We ran DFT (r2SCAN) on C on O's site next to Sr on Hf's site in monoclinic HfO2 in P21/c (in its lowest form at each charge) (remark: not checked against measurements) and found that its lowest principal value of the elastic dipole (positive if it expands the crystal) (charge -2, Fermi level at the valence band top) is 18.9 eV, its middle principal value of the elastic dipole (positive if it expands the crystal) (charge -2, Fermi level at the valence band top) is 21.5 eV and its highest principal value of the elastic dipole (positive if it expands the crystal) (charge -2, Fermi level at the valence band top) is 32.5 eV.